Computed values

DFT-PBEsol gives GaAlN2 (space group Cm) (+2% biaxial strain in the (100) plane, other dimensions held) a strain energy of 11.91 meV atom⁻¹ and a mean biaxial stress (tension positive) of 8.565 GPa.
SevenNet-l3i5+D3(BJ) (machine-learned potential) predicts that rhombohedral Zn3CdMgO5 (space group R3m) ((10-10)-plane biaxial strain: +3%, cell clamped out of plane) has a strain energy of 20.01 meV atom⁻¹ and a mean biaxial stress (tension positive) of 7.777 GPa.
non-SCC DFTB (tight binding) gives orthorhombic tridymite (SiO2) (space group C222_1) (+1.5% strain applied along the [100] axis) a strain energy of 0.435 meV atom⁻¹ and an applied uniaxial stress (σ > 0 for tension) of 0.667 GPa.
PET-OMAD-S (machine-learned potential) predicts that ZnCdO2 (space group Cm) (+2% biaxial strain in the (010) plane) has a strain energy of 4.812 meV atom⁻¹ and a mean biaxial stress (tension positive) of 2.917 GPa.
PET-OMat-S (machine-learned potential) predicts that monoclinic Sn6SSe3Te2 (space group C2/m) ((001)-plane biaxial strain: +2.4%, cell clamped out of plane) has a strain energy of 9.793 meV atom⁻¹ and a mean biaxial stress (tension positive) of 2.133 GPa.
vdW-DF predicts that tetragonal SnPbTe2 (space group P4/mmm) (+1.5% strain applied along the [100] axis) has a strain energy of 1.074 meV atom⁻¹ and an applied uniaxial stress (σ > 0 for tension) of 0.620 GPa.
DFT-PBE gives tetragonal ordered Hf0.25Zr0.75O2 (space group P-4m2) (under biaxial strain of +0.8% in the (001) plane) a strain energy of 2.283 meV atom⁻¹ and a mean biaxial stress (tension positive) of 4.215 GPa.
MACE-MPA-0+D3(BJ) (machine-learned potential) gives cubic BaTiO3 (space group Pm-3m) (+2% biaxial strain in the (111) plane, other dimensions held) a strain energy of 13.47 meV atom⁻¹ and a mean biaxial stress (tension positive) of 7.972 GPa.
PBE+D3(BJ) predicts that trigonal PtTiSe2Te2 (space group P3m1) (under biaxial strain of -0.75% in the (0001) plane) has a strain energy of 1.058 meV atom⁻¹ and a mean biaxial stress (tension positive) of -0.996 GPa.
PET-OMat-S (machine-learned potential) predicts that Y2GeO5 (space group C2/c) (+1.2% biaxial strain in the (100) plane) has a strain energy of 1.497 meV atom⁻¹ and a mean biaxial stress (tension positive) of 1.324 GPa.
PET-OMAD-S (machine-learned potential) predicts that trigonal MgGeN2 (space group P3m1) ((0001)-plane biaxial strain: +3%, cell clamped out of plane) has a strain energy of 21.07 meV atom⁻¹ and a mean biaxial stress (tension positive) of 8.731 GPa.
PBE+D3(BJ) predicts that TaWMo2Se8 (space group Cm) (+2.25% uniaxial strain along [001], other dimensions held) has a strain energy of 5.383 meV atom⁻¹ and an applied uniaxial stress (σ > 0 for tension) of 3.837 GPa.